Calculated properties

[r²SCAN] InGaZnO4 (amorphous), Zn atom (with a share of the trapped electrons; neighbours O at 1.98 and 2.19 Å; H at 1.70 Å; nearest metal Ga at 2.51 Å; 1.42 Å from the defect) at an O vacancy with one H 2.1 Å away (charge -1; as H on metal; the missing O was bonded to 1 Ga and 2 Zn; the metals nearest to the vacant site are Zn at 1.4 Å, Ga at 1.6 Å, Zn at 2.8 Å, Zn at 3.4 Å and Zn at 3.6 Å) (remark: such values missed their lab check; a learned potential made the glass; metals trap two of the electrons, and in HSE06 such forms are almost never as stable as charge +1; the sign means little, as η is near 1): electric quadrupole interaction constant C_Q(⁶⁷Zn) = 21.5 MHz, η_Q = 0.98
[HSE06 on r2SCAN geometries] amorphous Ga-Zn mixed oxide with a molar Ga-to-Zn ratio of 1:2, Zn atom (bonded to 4 O; 3.49 Å from the defect) at an O vacancy (charge 0; the missing O was bonded to 1 Ga and 3 Zn; nearest metals Zn at 1.6 Å, Zn at 1.7 Å, Ga at 1.8 Å, Zn at 2.3 Å and Zn at 3.5 Å) (remark: such values missed their lab check; a learned potential made the glass): electric quadrupole interaction constant C_Q(⁶⁷Zn) = -22.7 MHz
[LAK on r2SCAN geometries] amorphous Ga-Zn mixed oxide with a molar Ga-to-Zn ratio of 1:5, Zn atom (bonded to 4 O; 2.88 Å from the defect) at interstitial H (charge -1; as a hydroxyl; nearest metals Zn at 2.5 Å, Zn at 2.5 Å, Zn at 2.6 Å, Zn at 2.6 Å and Zn at 2.9 Å) (remark: such values missed their lab check; a learned potential made the glass; it may ionize in a larger cell; metals trap two of the electrons, and in HSE06 such forms are almost never as stable as charge +1; includes a lasting rearrangement of the glass): electric quadrupole interaction constant C_Q(⁶⁷Zn) = -7.8 MHz
[r²SCAN] amorphous In-Zn oxide (In:Zn = 1:5), Zn atom (bonded to 4 O at 1.90 to 2.10 Å), defect-free, quenched sample 6 (remark: such values missed their lab check; a learned potential made the glass): electric quadrupole interaction constant C_Q(⁶⁷Zn) = -24.3 MHz, η_Q = 0.89
[LAK on r2SCAN geometries] amorphous In-Zn mixed oxide with a molar In-to-Zn ratio of 1:2, Zn atom (bonded to 3 O; to 4 O without the defect; 1.84 Å from the defect) at an O vacancy with one H 2.5 Å away (charge -1; as H on metal; the missing O was bonded to 1 In and 3 Zn; the metals nearest to the vacant site are In at 1.6 Å, Zn at 1.8 Å, Zn at 1.8 Å, Zn at 2.1 Å and In at 3.4 Å) (remark: such values missed their lab check; a learned potential made the glass; it may ionize in a larger cell; metals trap two of the electrons, and in HSE06 such forms are almost never as stable as charge +1): electric quadrupole interaction constant C_Q(⁶⁷Zn) = -13.2 MHz
[r²SCAN] In-Ga-Zn oxide (amorphous, 1:1:4 metal atomic ratio), Zn atom (bonded to 4 O; 3.58 Å from the defect) at an O vacancy (charge 0; the missing O was bonded to 1 In and 3 Zn; nearest metals Zn at 1.5 Å, Zn at 1.6 Å, Zn at 1.6 Å, In at 2.4 Å and Zn at 3.6 Å) (remark: such values missed their lab check; a learned potential made the glass): electric quadrupole interaction constant C_Q(⁶⁷Zn) = -28.3 MHz, η_Q = 0.79
[HSE06 on r2SCAN geometries] In-Ga-Zn oxide (amorphous, 1:1:2 metal atomic ratio), Zn atom (bonded to 4 O; 3.87 Å from the defect) at an O vacancy holding two H (charge 0; as two H on metals; the missing O was bonded to 1 Ga and 2 Zn; nearest metals Ga at 1.9 Å, Zn at 1.9 Å, Zn at 2.1 Å, Zn at 3.1 Å and Ga at 3.3 Å) (remark: such values missed their lab check; a learned potential made the glass): electric quadrupole interaction constant C_Q(⁶⁷Zn) = -31.8 MHz
[r²SCAN] amorphous Ga-Zn mixed oxide with a molar Ga-to-Zn ratio of 1:1, Zn atom (bonded to 4 O and 1 H; to 4 O without the defect; 1.79 Å from the defect) at interstitial H (charge -1; as H on metal; nearest metals Zn at 1.6 Å, Zn at 1.8 Å, Ga at 2.8 Å, Zn at 2.9 Å and Zn at 2.9 Å) (remark: such values missed their lab check; a learned potential made the glass; usually not the lowest form at this charge): electric quadrupole interaction constant C_Q(⁶⁷Zn) = 25.2 MHz, η_Q = 0.29
[LAK on r2SCAN geometries] In-Ga-Zn oxide (amorphous, 2:1:2 metal atomic ratio), Zn atom (bonded to 4 O; 3.78 Å from the defect) at interstitial H (charge -1; as H on metal; nearest metals Zn at 1.6 Å, Ga at 2.9 Å, In at 3.0 Å, Zn at 3.0 Å and In at 3.5 Å) (remark: such values missed their lab check; a learned potential made the glass; usually not the lowest form at this charge): electric quadrupole interaction constant C_Q(⁶⁷Zn) = -20.6 MHz
[LAK on r2SCAN geometries] In-Ga-Zn oxide (amorphous, 5:1:6 metal atomic ratio), Zn atom (bonded to 5 O; 3.81 Å from the defect) at an O vacancy holding one H (charge +1; as H on metal; the missing O was bonded to 3 In; nearest metals In at 2.1 Å, In at 2.3 Å, In at 2.5 Å, Zn at 3.4 Å and In at 3.5 Å) (remark: such values missed their lab check; a learned potential made the glass): electric quadrupole interaction constant C_Q(⁶⁷Zn) = -24.7 MHz
[LAK on r2SCAN geometries] amorphous In-Zn mixed oxide with a molar In-to-Zn ratio of 1:3, Zn atom (bonded to 4 O; 2.13 Å from the defect) at an O vacancy (charge +2; the missing O was bonded to 1 In and 3 Zn; nearest metals Zn at 2.1 Å, Zn at 2.1 Å, In at 2.5 Å, Zn at 2.8 Å and In at 3.3 Å) (remark: such values missed their lab check; a learned potential made the glass): electric quadrupole interaction constant C_Q(⁶⁷Zn) = -20.0 MHz
[HSE06 on r2SCAN geometries] In-Ga-Zn oxide (amorphous, 3:1:1 metal atomic ratio), Zn atom (bonded to 4 O at 1.93 to 2.05 Å), undefected host, quenched structure no. 7 (remark: such values missed their lab check; a learned potential made the glass): electric quadrupole interaction constant C_Q(⁶⁷Zn) = -20.5 MHz
[LAK on r2SCAN geometries] amorphous In-Zn oxide (In:Zn = 1:1), Zn atom (bonded to 4 O; 2.60 Å from the defect) at interstitial H (charge -1; as a hydroxyl; nearest metals Zn at 2.6 Å, Zn at 2.6 Å, In at 2.7 Å, In at 2.7 Å and Zn at 3.0 Å) (remark: such values missed their lab check; a learned potential made the glass; it may ionize in a larger cell; metals trap two of the electrons, and in HSE06 such forms are almost never as stable as charge +1; includes a lasting rearrangement of the glass): electric quadrupole interaction constant C_Q(⁶⁷Zn) = 19.8 MHz
[HSE06 on r2SCAN geometries] In-Ga-Zn oxide (amorphous, 3:1:2 metal atomic ratio), Zn atom (bonded to 4 O; 3.05 Å from the defect) at an O vacancy with one H 4.0 Å away (charge -1; as H on metal; the missing O was bonded to 2 In and 2 Zn; the metals nearest to the vacant site are In at 1.3 Å, In at 1.7 Å, In at 2.8 Å, Zn at 3.8 Å and Ga at 3.8 Å) (remark: such values missed their lab check; a learned potential made the glass; metals trap two of the electrons, and in HSE06 such forms are almost never as stable as charge +1): electric quadrupole interaction constant C_Q(⁶⁷Zn) = 16.2 MHz
[HSE06 on r2SCAN geometries] In-Ga-Zn oxide (amorphous, 4:1:1 metal atomic ratio), Zn atom (bonded to 3 O; to 4 O without the defect; 2.50 Å from the defect) at an O vacancy holding one H (charge +1; as H on metal; the missing O was bonded to 2 In, 1 Ga and 1 Zn; nearest metals Ga at 1.9 Å, In at 2.3 Å, Zn at 2.5 Å, In at 2.7 Å and In at 3.9 Å) (remark: such values missed their lab check; a learned potential made the glass; the sign means little, as η is near 1): electric quadrupole interaction constant C_Q(⁶⁷Zn) = -48.7 MHz
[LAK on r2SCAN geometries] In-Ga-Zn oxide (amorphous, 2:1:3 metal atomic ratio), Zn atom (bonded to 3 O; to 4 O without the defect; 2.57 Å from the defect) at an O vacancy (charge +2; the missing O was bonded to 1 Ga and 3 Zn; nearest metals Zn at 2.2 Å, Ga at 2.2 Å, Zn at 2.2 Å, Zn at 2.6 Å and Ga at 3.2 Å) (remark: such values missed their lab check; a learned potential made the glass; includes a lasting rearrangement of the glass): electric quadrupole interaction constant C_Q(⁶⁷Zn) = 55.5 MHz
[LAK on r2SCAN geometries] amorphous In-Zn mixed oxide with a molar In-to-Zn ratio of 2:1, Zn atom (bonded to 4 O; 2.89 Å from the defect) at interstitial H (charge +1; as a hydroxyl; nearest metals In at 2.6 Å, In at 2.6 Å, In at 2.7 Å, Zn at 2.8 Å and Zn at 2.9 Å) (remark: such values missed their lab check; a learned potential made the glass): electric quadrupole interaction constant C_Q(⁶⁷Zn) = 29.3 MHz
[r²SCAN] In-Ga-Zn oxide (amorphous, 5:1:3 metal atomic ratio), Zn atom (bonded to 4 O; 2.68 Å from the defect) at interstitial H (charge -1; as H on metal; nearest metals In at 1.8 Å, In at 1.9 Å, Zn at 2.7 Å, Zn at 3.4 Å and In at 3.4 Å) (remark: such values missed their lab check; a learned potential made the glass; usually not the lowest form at this charge; includes a lasting rearrangement of the glass): electric quadrupole interaction constant C_Q(⁶⁷Zn) = 17.4 MHz, η_Q = 0.12
[r²SCAN] amorphous In-Ga-Zn oxide (In:Ga:Zn = 1:4:1), Zn atom (bonded to 4 O at 1.91 to 2.20 Å), defect-free, quenched sample 4 (remark: such values missed their lab check; a learned potential made the glass): electric quadrupole interaction constant C_Q(⁶⁷Zn) = 31.7 MHz, η_Q = 0.78
[HSE06 on r2SCAN geometries] In-Ga-Zn oxide (amorphous, 1:2:1 metal atomic ratio), Zn atom (bonded to 5 O at 1.96 to 2.39 Å), undefected host, quenched structure no. 5 (remark: such values missed their lab check; a learned potential made the glass): electric quadrupole interaction constant C_Q(⁶⁷Zn) = -18.5 MHz
[LAK on r2SCAN geometries] In-Ga-Zn oxide (amorphous, 1:3:6 metal atomic ratio), Zn atom (bonded to 4 O; 3.66 Å from the defect) at an O vacancy (charge +2; the missing O was bonded to 1 Ga and 3 Zn; nearest metals Zn at 2.0 Å, Zn at 2.1 Å, Zn at 2.1 Å, Ga at 2.5 Å and Zn at 3.2 Å) (remark: such values missed their lab check; a learned potential made the glass): electric quadrupole interaction constant C_Q(⁶⁷Zn) = 23.6 MHz
[r²SCAN] In-Ga-Zn oxide (amorphous, 2:3:1 metal atomic ratio), Zn atom (bonded to 5 O at 1.94 to 2.18 Å), undefected host, quenched structure no. 4 (remark: such values missed their lab check; a learned potential made the glass; the sign means little, as η is near 1): electric quadrupole interaction constant C_Q(⁶⁷Zn) = 14.3 MHz, η_Q = 0.98
[LAK on r2SCAN geometries] In-Ga-Zn oxide (amorphous, 1:3:2 metal atomic ratio), Zn atom (bonded to 4 O; 2.79 Å from the defect) at interstitial H (charge -1; as H on metal; nearest metals Ga at 1.8 Å, Zn at 1.8 Å, Zn at 2.8 Å, In at 2.9 Å and Ga at 3.1 Å) (remark: such values missed their lab check; a learned potential made the glass; usually not the lowest form at this charge): electric quadrupole interaction constant C_Q(⁶⁷Zn) = -16.7 MHz
[HSE06 on r2SCAN geometries] amorphous In-Ga-Zn oxide (In:Ga:Zn = 3:2:1), Zn atom (bonded to 4 O at 1.88 to 2.16 Å), defect-free, quenched sample 4 (remark: such values missed their lab check; a learned potential made the glass): electric quadrupole interaction constant C_Q(⁶⁷Zn) = 31.5 MHz